vdW-DF3-opt2 gives Cd_In (14-fold site) in Ag1 In4 Y5 (space group No. 123) (substitution level 1/16) a density of states within about 0.4 eV of the Fermi level of 0.756 states/eV per atom. CHGNet 0.3.0 (machine-learned potential) predicts that Al3 In1 O16 W4 (space group No. 2) has a transverse speed of sound in a polycrystal of 2.875 km/s and an elastic Debye temperature of 429.6 K. HISS+SOC gives a (101)-oriented Au1 Ir2 Si2 surface (space group No. 139) (d_slab = 6.9 Å) a density of states within about 0.2 eV of the Fermi level of 0.292 states/eV per atom. optB86b-vdW predicts that Ag_Cu (site 1 of 2) in famatinite-type Cu3SbSe4 (substitution level 1/12) has a density of states within about 0.4 eV of the Fermi level of 0.374 states/eV per atom.